a shorted capacitor of polar (Pca21) Hf0.5Zr0.5O2 (001) between W(110) electrodes (8 cation planes thick, ordered alloy, bcc W strained to fit the film, abrupt single-domain model, polarization counted from cubic fluorite, with Mg in place of all the outermost cations and 1 O removed for each outermost cation at its top interface, polarized away from the top interface) was studied in PBEsol with a finer k-mesh on r²SCAN+rVV10 geometries (remark: the same calculation in HSE06 missed its lab check; the film became distorted at an interface), where its electron barrier height for polarization directed away from the interface equals 2.37 eV, its n-type SBH (polarization into the interface) equals 1.66 eV, its p-type Schottky barrier with polarisation pointing away from the interface equals 1.70 eV and its Φ_p (P pointing toward the interface) equals 2.40 eV. a polar Pca2_1 HfO2(001) slab between the C faces of two TiC(111) electrodes shorted together (8 cation planes thick, rock-salt TiC strained to fit the film, single domain, polarization counted from cubic fluorite) was studied in RPBE on r²SCAN+rVV10 geometries (remark: the same calculation in HSE06 missed its lab check; an electrode reconstructed; an interface reacted), where its electron barrier height for polarization directed away from the interface equals 1.68 eV, its n-type SBH (polarization into the interface) equals 2.84 eV, its p-type Schottky barrier with polarisation pointing away from the interface equals 2.99 eV and its Φ_p (P pointing toward the interface) equals 1.83 eV. a slab of hexagonal wurtzite Al0.75Y0.25N(0001) in contact on both sides with the (0001) surface of short-circuited zirconium electrodes (8-cation-layer film, minority cations ordered in zigzag chains, hcp-Zr electrodes strained to the film lattice, monodomain) was studied in HSE06 band edges on the r²SCAN+rVV10 line-up (remark: this method missed its lab check; an interface reacted; a band edge is near the Fermi level in r2SCAN+rVV10, so carriers may spill into the film), where its electron barrier height for polarization directed away from the interface equals 0.31 eV, its n-type SBH (polarization into the interface) equals 1.54 eV, its p-type Schottky barrier with polarisation pointing away from the interface equals 3.72 eV and its Φ_p (P pointing toward the interface) equals 2.48 eV. Within PBEsol on r²SCAN+rVV10 geometries, a shorted capacitor of polar (Pca21) Hf0.5Zr0.5O2 (001) between Ti-ended TiN(111) electrodes (8 cation planes thick, ordered alloy, rock-salt TiN strained to fit the film, abrupt single-domain model, polarization counted from cubic fluorite, with W in place of all the outermost cations and 1 O added for each outermost cation at its top interface, polarized toward the top interface) (remark: the same calculation in HSE06 missed its lab check; sensitive to spin) is found to have an electron barrier height for polarization directed away from the interface of 0.89 eV, an n-type SBH (polarization into the interface) of 2.03 eV, a p-type Schottky barrier with polarisation pointing away from the interface of 3.21 eV and a Φ_p (P pointing toward the interface) of 2.07 eV. a RuAl/Hf0.5Zr0.5O2/RuAl capacitor (polar Pca2_1 (001) film, (110) electrodes, short-circuited) (8 cation planes thick, ordered alloy, CsCl-type RuAl strained to fit the film, abrupt single-domain model, polarization counted from cubic fluorite, with 1 O removed for each outermost cation at its top interface, polarized toward the top interface) was studied in PBEsol on r²SCAN+rVV10 geometries (remark: the same calculation in HSE06 missed its lab check; a band edge may be pinned at the Fermi level), where its electron barrier height for polarization directed away from the interface equals 1.20 eV, its n-type SBH (polarization into the interface) equals 0.27 eV, its p-type Schottky barrier with polarisation pointing away from the interface equals 2.80 eV and its Φ_p (P pointing toward the interface) equals 3.73 eV. a polar Pca2_1 Hf0.5Zr0.5O2(001) slab between the O faces of two RuO2(100) electrodes shorted together (8 cation planes thick, ordered alloy, rutile RuO2 strained to fit the film, abrupt single-domain model, polarization counted from cubic fluorite, with 1/2 O removed and 1/2 F added for each outermost cation at its top interface, polarized toward the top interface) was studied in spin-polarized r²SCAN+rVV10 on geometries relaxed without spin (remark: the same calculation in HSE06 missed its lab check; an electrode reconstructed), where its electron barrier height for polarization directed away from the interface equals 3.60 eV, its n-type SBH (polarization into the interface) equals 2.10 eV, its p-type Schottky barrier with polarisation pointing away from the interface equals 1.00 eV and its Φ_p (P pointing toward the interface) equals 2.49 eV. a shorted capacitor of wurtzite Al0.67Sc0.33N (0001) between W(110) electrodes (8 cation planes thick, ordered alloy with zigzag chains of the rarer cation, bcc W strained to fit the film, abrupt single-domain model, with 1 N added for each outermost cation at its top interface, polarized toward the top interface) was studied in PBEsol on r²SCAN+rVV10 geometries (remark: the same calculation in HSE06 missed its lab check), where its electron barrier height for polarization directed away from the interface equals 0.79 eV, its n-type SBH (polarization into the interface) equals 1.63 eV, its p-type Schottky barrier with polarisation pointing away from the interface equals 2.11 eV and its Φ_p (P pointing toward the interface) equals 1.27 eV. a shorted capacitor of tetragonal (P4mm) BaTiO3 (001) between Ir-ended IrAl(001) electrodes (17 cation planes thick, ending in TiO2, CsCl-type IrAl strained to fit the film, abrupt single-domain model) was studied in self-consistent HSE06 on r²SCAN+rVV10 geometries (remark: the same calculation in HSE06 missed its lab check; the electrode is strained by up to 6.2%; carriers spilled into the film in r2SCAN+rVV10, so barriers and fields reflect a pinned band edge, not the interface; a hybrid is unreliable in the metal), where its electron barrier height for polarization directed away from the interface equals 0.70 eV, its n-type SBH (polarization into the interface) equals -0.19 eV, its p-type Schottky barrier with polarisation pointing away from the interface equals 2.62 eV and its Φ_p (P pointing toward the interface) equals 3.51 eV. the Pt(111)/w-AlN(0001)/Pt(111) capacitor in short circuit (8 cation planes thick, fcc Pt strained to fit the film, abrupt single-domain model, with 1/3 N removed and 1/3 O added for each outermost cation at its top interface, polarized toward the top interface) was studied in LDA on r²SCAN+rVV10 geometries (remark: the same calculation in HSE06 missed its lab check; an electrode reconstructed), where its electron barrier height for polarization directed away from the interface equals 3.08 eV, its n-type SBH (polarization into the interface) equals 2.31 eV, its p-type Schottky barrier with polarisation pointing away from the interface equals 1.21 eV and its Φ_p (P pointing toward the interface) equals 1.98 eV. a tetragonal P4mm PbTiO3(001) slab between two Ni-terminated NiAl(001) contacts held at the same potential (thickness 16 cation planes, TiO2 at the lower interface and PbO at the upper, CsCl-type NiAl electrodes at the film's in-plane lattice constant, abrupt interfaces, one domain, P↓ pointing away from the top interface) was studied in PBEsol on r²SCAN+rVV10 geometries (remark: the same calculation in HSE06 missed its lab check; carriers spilled into the film in r2SCAN+rVV10, so barriers and fields reflect a pinned band edge, not the interface), where its electron barrier height for polarization directed away from the interface equals 0.76 eV, its n-type SBH (polarization into the interface) equals -0.44 eV, its p-type Schottky barrier with polarisation pointing away from the interface equals 0.85 eV and its Φ_p (P pointing toward the interface) equals 2.06 eV. Within LDA on r²SCAN+rVV10 geometries, a shorted capacitor of polar (Pca21) Hf0.5Zr0.5O2 (111) between Pt(111) electrodes (6 cation planes thick, ordered alloy, fcc Pt strained to fit the film, abrupt single-domain model, polarization counted from cubic fluorite, with Ta in place of all the outermost cations and 1/2 O added for each outermost cation at its top interface, polarized away from the top interface) (remark: the same calculation in HSE06 missed its lab check; an electrode reconstructed) is found to have an electron barrier height for polarization directed away from the interface of 1.55 eV, an n-type SBH (polarization into the interface) of 2.01 eV, a p-type Schottky barrier with polarisation pointing away from the interface of 2.39 eV and a Φ_p (P pointing toward the interface) of 1.93 eV. Within PBEsol with a finer k-mesh on r²SCAN+rVV10 geometries, a shorted capacitor of tetragonal (P4mm) PbZr0.5Ti0.5O3 (001) between Au(001) electrodes (16 cation planes thick, ending in (Zr,Ti)O2 below and PbO above, ordered alloy, fcc Au strained to fit the film, abrupt single-domain model, polarized toward the top interface) (remark: the same calculation in HSE06 missed its lab check; sensitive to the k-mesh) is found to have an electron barrier height for polarization directed away from the interface of 1.58 eV, an n-type SBH (polarization into the interface) of 0.66 eV, a p-type Schottky barrier with polarisation pointing away from the interface of 0.83 eV and a Φ_p (P pointing toward the interface) of 1.75 eV. Within TASK on r²SCAN+rVV10 geometries, a shorted capacitor of polar (Pca21) Hf0.5Zr0.5O2 (001) between Mo(110) electrodes (8 cation planes thick, ordered alloy, bcc Mo strained to fit the film, abrupt single-domain model, polarization counted from cubic fluorite, with Zr in place of all the outermost cations at its top interface, polarized away from the top interface) (remark: the same calculation in HSE06 missed its lab check) is found to have an electron barrier height for polarization directed away from the interface of 2.13 eV, an n-type SBH (polarization into the interface) of 1.81 eV, a p-type Schottky barrier with polarisation pointing away from the interface of 3.20 eV and a Φ_p (P pointing toward the interface) of 3.53 eV. Within HSE06 band edges on the r²SCAN+rVV10 line-up, a wurtzite-type Al0.86B0.14N(0001) capacitor with N-terminated TaN(111) electrodes at zero bias (thickness: 8 cation planes, alloy ordering: zigzag chains of the minority cation, electrodes: B1 TaN strained to the film, domain state: single) (remark: this method missed its lab check; an electrode reconstructed; an interface reacted) is found to have an electron barrier height for polarization directed away from the interface of 3.37 eV, an n-type SBH (polarization into the interface) of 4.09 eV, a p-type Schottky barrier with polarisation pointing away from the interface of 2.58 eV and a Φ_p (P pointing toward the interface) of 1.86 eV. the Ti/o-ZrO2/Ti stack in short circuit ((001)-oriented Pca2_1 film, (0001)-oriented metal) (8 cation monolayers, misfit taken up by straining the hcp Ti, atomically abrupt interfaces, no domain walls, polarization referred to the cubic fluorite structure) was studied in HSE06 band edges on the r²SCAN+rVV10 line-up (remark: this method missed its lab check; the film became distorted at an interface), where its n-type SBH (polarization into the interface) equals 0.85 eV. Within self-consistent HSE06 on r²SCAN+rVV10 geometries, a tetragonal P4mm BaTiO3(001) slab between two Ni-terminated NiAl(001) contacts held at the same potential (17-cation-layer film, BaO termination, CsCl-structured NiAl strained to the film lattice, abrupt monodomain model) (remark: the same calculation in HSE06 missed its lab check; a hybrid is unreliable in the metal) is found to have an electron barrier height for polarization directed away from the interface of 1.20 eV, an n-type SBH (polarization into the interface) of 0.90 eV, a p-type Schottky barrier with polarisation pointing away from the interface of 2.13 eV and a Φ_p (P pointing toward the interface) of 2.43 eV.